First-principles data

CaZnAsCl, isolated sheet by HSEsol -> electron affinity 3.58 eV